DFT results

At the DFT (r2SCAN) level, Sr at the Sc position in ScAlO₃ perovskite (on 1 of 8 sublattice sites) shows a substitution energy of 5.36 eV.
According to hybrid DFT (HSE06), Cl at the Br position (next to 3 Sc and 1 Y) in Y₂Sc₂BBr₅ (space group C2/m) (on 1 of 15 sublattice sites) has a substitution energy of -0.42 eV.